First-principles data

formula & space group & case & functional & remark & result \\
\hline
orthorhombic tantalum arsenide & Pnma & - & DFT-r2SCAN & - & density 11.92 g/cm³; mean distance to the nearest neighbour 2.569 Å; lattice constant a 6.260 Å; lattice constant b 3.514 Å; lattice constant c 6.482 Å; mean distance from the Ta site to its 6 nearest neighbours 2.671 Å \\
monoclinic Ca2Ge4Se3S3 & P2/m & fixed Ca2Sn4Se3S3 cell & HISS & - & computed band gap 1.27 eV \\
hexagonal Al3Pd2U & P6/mmm & - & PBEsol+D3(BJ)-ATM & not the ground state & net moment 0.34 μB/atom \\
rhombohedral GaCu2Ca & R-3m & - & DFT-PBEsol & - & elastic constant C13 19.13 GPa; elastic constant C33 82.77 GPa; elastic constant C44 16.85 GPa; Poisson's ratio (Hill average) 0.273; longitudinal speed of sound in a polycrystal 4.494 km/s; transverse speed of sound in a polycrystal 2.513 km/s \\
cubic GaCsCl3 & Pm-3m & P1 starting geometry & SevenNet-0 (machine-learned potential) & - & energy of formation -1.47 eV/atom \\
BaAu2HfS4 & I222 & - & DFT-HSE06 & - & computed smallest direct gap 2.527 eV \\
InBAsSb & P4/mmm & - & PBEsol+SOC & - & density of states within about 0.2 eV of the Fermi level 0.474 states/eV per atom; mean Fermi velocity 9.736 10⁵ m/s \\
tetragonal MnMgSe2 & P-4m2 & +2% biaxial (001) strain at constant perpendicular cell length & PBEsol+SOC & - & largest spin moment on one atom 4.301 μB; largest orbital moment on one atom, in size 0.012 μB \\
triclinic Fe3As2O8 & P-1 & (001) biaxial strain, ε = -1% & HISS & - & net moment 0.92 μB/atom \\
half-Heusler PbPdZr & - & - & DFT (LDA) & doubtful: the cell isn't fully relaxed & shear modulus (Hill average) 56.03 GPa; Young's modulus (Hill average) 147.3 GPa; elastic constant C11 197.9 GPa; elastic constant C12 100.0 GPa; elastic constant C44 61.30 GPa; Poisson's ratio (Hill average) 0.315 \\
LaTa2Si2C & P4/mmm & - & r²SCAN+rVV10 & doubtful: it includes the strain energy of another functional's geometry & energy of formation -0.69 eV/atom \\
tetragonal AlKTe2 & P4_2/m & - & DFT-r2SCAN & - & density 2.750 g/cm³; mean distance to the nearest neighbour 2.850 Å; lattice constant a 7.841 Å; lattice constant c 6.312 Å; shortest distance from Al to another atom 2.628 Å \\
tetragonal AlAg3S4 & I-42m & - & BLYP & doubtful: it includes the strain energy of another functional's geometry & energy of formation -0.44 eV/atom \\
thiourea (CH4N2S) & Pnma & +2.4% uniaxial deformation along [001] & DFT-r2SCAN & - & mean electron mass 1.37 m_e \\
trigonal Pt2Au7 & P-31m & - & SevenNet-l3i5 (machine-learned potential) & - & volume 17.4 Å³/atom \\
monoclinic GaWP & C2 & (001) biaxial strain, ε = +3% & DFT-PBEsol & doubtful: it relaxed to a cell whose proportions differ from the given one's by over 8% & computed band gap 0.00 eV \\